First-principles data

r2SCAN meta-GGA predicts that tetragonal BaZnIn3 [I-4m2, tetragonal] has an atomic volume of 28 Å³/atom.